Calculated properties

compound & space group & method & result \\
\hline
Br2I4Pb3 & R-3m & DFT-HSE06 & calculated E_g^dir 2.96 eV \\
CsI3Sr & Cmcm & DFT-HSE06 & calculated E_g^dir 4.90 eV \\
F6SnZn & R-3 & PBE0 & calculated E_g^dir 7.11 eV; calculated fundamental gap including spin–orbit effects 7.10 eV; ρ 4.26 g/cm³ \\
perovskite KZnF3 & Pm-3m & DFT-r2SCAN & calculated E_g^dir 6.61 eV \\